DFT results

orthorhombic TaZr<sub>2</sub>TiN<sub>2</sub> in Amm2, No. 38 / SCAN / energy of formation -1.30 eV per atom